Q: What does LAK on r2SCAN geometries give for an O atom (bonded to 2 In and 1 Zn; 2.37 Å from the defect) at an O vacancy holding one H (charge +1; as H on metal; the missing O was bonded to 2 In, 1 Ga and 1 Zn; nearest metals Ga at 1.6 Å, Zn at 2.0 Å, In at 2.2 Å, In at 2.6 Å and Zn at 3.3 Å) in InGaZnO4 (amorphous, quench rate = 3 K/ps) (remark: such values missed their lab check; a learned potential made the glass)?
A: The quadrupole coupling C_Q of ¹⁷O is 5.91 MHz.

Q: What does scalar-relativistic ωB97M-V give for the isolated neutral Zn–Hf diatomic system (lowest-energy state found, with respect to the isolated atoms) (remark: not checked against measurements; lacks spin-orbit coupling, which matters here)?
A: The interaction energy (1.6 Å apart) is 13.06 eV, the interaction energy (1.8 Å apart) is 6.108 eV, the interaction energy (2 Å apart) is 2.657 eV, the interaction energy (2.2 Å apart) is 0.974 eV, the interaction energy (2.4 Å apart) is 0.201 eV and the interaction energy (2.6 Å apart) is -0.114 eV.

Q: What does RPBE on rescaled rev-vdW-DF2 geometries give for In in place of one Al atom in the top plane of the Al/Ni-terminated NiAl(110) surface (remark: the same calculation in rev-vdW-DF2 missed its lab check on pure metals)?
A: The substitution energy (In taken from gaseous InH3 minus 3/2 H2, Al returned to solid Al) is -1.43 eV and the segregation energy (from the like site 4.2 Å deep, negative if this site is favored) is -1.30 eV.

Task: estimate the binary-encounter-Bethe (BEB) theory on Hartree-Fock orbitals with an ωB97M-V threshold result for gaseous W(CF3)Cl5 (name: pentachloro(trifluoromethyl)tungsten) (remark: not checked against measurements; Hartree-Fock's electronic state may differ from DFT's).
Answer: total electron-impact ionization cross section at 100 eV 21.4 Å², total electron-impact ionization cross section at 200 eV 17.7 Å², total electron-impact ionization cross section at 500 eV 10.7 Å² and total electron-impact ionization cross section at 1000 eV 6.60 Å²

Q: What does r2SCAN with semicore states give for an O atom (bonded to 1 In, 1 Ga and 2 Zn at 1.88 to 2.19 Å) in amorphous InGaZnO_x (In/Ga/Zn molar ratio 5/1/6) (melt-quench model no. 2, without defects) (remark: such values missed their lab check; a learned potential made the glass; the sign means little, as η is near 1)?
A: The quadrupole coupling C_Q of ¹⁷O is -2.93 MHz.

Task: estimate the ωB97X-D3(BJ) result for gaseous Si(OH)(OtBu) (name: (tert-butoxo)(hydroxo)silicon).
Answer: shortest Si-O distance (center to ligand) 1.626 Å, longest Si-O distance (center to ligand) 1.671 Å and O-Si-O angle 103 degrees

Q: What does rev-vdW-DF2 give for Br-doped Ti(0001) (one substitutional Br in the topmost layer) (relaxed Br position: off-site) (remark: magnetic, but relaxed without spin; metastable, as the impurity lies lower away from the site)?
A: The height of Br above the clean surface's top atoms is 1.84 Å, the displacement of Br from the lattice site is 2.31 Å, the distance from Br to the nearest Ti is 2.61 Å, the Bader charge of Br is -0.71 e and the largest displacement of a host atom is 0.14 Å.

Q: What does HISS + one-dimensional multiphonon theory with HSE06 coupling give for the nitrogen vacancy in AlN (total magnetic moment 0 μB for q = -1 and 1 μB for q = -2) (remark: the spin is unsure; a lower electronic state was found; the carrier changes its orbital on the way; from an extrapolated curve; depends on where the coupling is taken; such values missed their lab check badly, and real capture can be far faster)?
A: The direct multiphonon capture cross-section at 300 K (electron capture at charge -1) is 2.2e-19 cm².

Q: What does ωB97M-V/C-PCM//B3LYP-D4 give for the aqueous reaction HF + H8O13Si8 (SMILES O[Si]12O[SiH]3O[SiH]4O[SiH]5O[SiH](O3)O[SiH](O[SiH](O5)O[SiH](O4)O1)O2) → H7FO12Si8 (SMILES F[Si]12O[SiH]3O[SiH]4O[SiH]5O[SiH](O3)O[SiH](O[SiH](O5)O[SiH](O4)O1)O2) + H2O (undissociated solutes at 1 mol L⁻¹ in pure water, no explicit solvent molecules) (remark: checked against only a few measurements)?
A: The Gibbs energy of reaction at 25 °C is -25.4 kJ/mol.

Q: What does r²SCAN give for α-ThSi2-type LaSi2 (I4_1/amd) (remark: not checked against measurements)?
A: The ballistic conductance per area (across the (001) plane) is 0.498 ×10¹⁵ S/m², the ballistic conductance per area (across the (100) plane) is 0.532 ×10¹⁵ S/m², the ballistic conductance per area (across the (110) plane) is 0.538 ×10¹⁵ S/m², the ballistic conductance per area (across the (101) plane) is 0.522 ×10¹⁵ S/m², the ballistic conductance per area (across the (111) plane) is 0.537 ×10¹⁵ S/m² and the ballistic conductance per area (mean over all planes) is 0.523 ×10¹⁵ S/m².

Task: estimate the r²SCAN result for a pair made of magnesium substituting for silicon and magnesium substituting for silicon in α-quartz SiO2 (q = -2) (remark: such values missed their lab check).
Answer: initial-state O 1s binding-energy shift from the perfect crystal (one atom 3.3 Å from the defect's centre) -3.51 eV, initial-state Si 2p binding-energy shift from the perfect crystal (one atom 3.4 Å from the defect's centre) -2.41 eV, initial-state Si 2p binding-energy shift from the perfect crystal (one atom 3.5 Å from the defect's centre) -1.23 eV, initial-state O 1s binding-energy shift from the perfect crystal (one atom 3.5 Å from the defect's centre) -1.45 eV, initial-state Si 2p binding-energy shift from the perfect crystal (one atom 3.6 Å from the defect's centre) -1.67 eV and initial-state Si 2p binding-energy shift from the perfect crystal (one atom 3.8 Å from the defect's centre) -2.33 eV

Q: What does PBEsol ΔSCF on r2SCAN+rVV10 geometries give for surface-hydroxylated bixbyite-structured In2O3(111) bearing 3.4 bridge-bonded OH per nm² (remark: its calibration, in a metal, may not carry over)?
A: The core-level In 3d5/2 binding energy (interior line, about 4 Å deep, from the vacuum level, calibrated to one measured line) is 448.19 eV.

Q: What does r²SCAN give for an O atom (neighbours Ga at 1.86 Å (which has 4 O), Ga at 1.89 Å (3 O), Ga at 1.91 Å (5 O); 3.21 Å from the defect) at an O vacancy (charge +1; the missing O was bonded to 3 Ga; nearest metals Ga at 1.6 Å, Ga at 1.7 Å, Ga at 2.6 Å, Ga at 3.3 Å and Ga at 3.4 Å) in non-crystalline Ga-Zn oxide of metal composition Ga:Zn = 5:1 (remark: a learned potential made the glass; the structure isn't a minimum in HSE06; this form is never the stable one in HSE06)?
A: The net s spin on the atom (in its PAW sphere) is 0.002 electrons and the net p spin on the atom (in its PAW sphere) is 0.044 electrons.

Q: What does ωB97M-V//PBE0-D3(BJ) give for the gas-phase reaction Zn(C2H5)(acac) → Zn(C2H5)(CH3) + CH3C(O)CHCO (acac: acetylacetonate) (remark: this method missed its lab check on main-group barriers; a bond opens before this saddle, over an unknown barrier)?
A: The activation enthalpy at 298 K (one step) is 245.0 kJ/mol.

Task: estimate the RPBE//rev-vdW-DF2 result for SiClF2(a) → SiClF(a) + F(a) on the (110) face of CsCl-prototype RuSi terminated by both Ru and Si.
Answer: activation barrier from the adsorbed reactant 1.22 eV

Task: estimate the HSE06 ΔSCF on r2SCAN+rVV10 geometries result for a surface N atom (bonded to 2 Si, and to Ga of the adsorbate; 1.4 Å below the adsorbate-free surface's top heavy atom) beside the adsorbed product of the step N-GaMe2* + NH3 → N-GaMe(NH2)* + CH4 (earlier: GaMe3 binds at N-H and loses Me as CH4) on β-Si3N4(0001) surface with 6.0 NH2 and 6.0 NH groups per nm² (surface coverage 0.67 nm⁻²) (remark: its lab check passed, but had no case like this; the product may have lower forms).
Answer: core-level N 1s binding energy (from the vacuum level of the adsorbate-free surface, calibrated to one measured line) 400.18 eV and core-level N 1s binding-energy shift (relative to the substrate's own line) -0.26 eV